First-principles data

Calculations on Zn3Sr3SeTeS4 in C2, No. 5 with LDA yield a calculated bandgap energy of 1.00 eV.